LaCoPdP2 (lanthanum cobalt palladium phosphide) [Cmme], Fe_Pd, substitution level 1/6 / HSE06 hybrid DFT / density of states within about 0.4 eV of the Fermi level: 0.282 states/eV per atom / spin polarisation near the Fermi level: -2.10 % / net spin moment of the cell: 3.253 μB / largest spin moment on one atom: 3.163 μB
Fe5Al8 intermetallic [I-43m] / AM05 / density of states within about 0.4 eV of the Fermi level: 0.553 states/eV per atom / spin polarisation near the Fermi level: -51.42 % / largest spin moment on one atom: 1.794 μB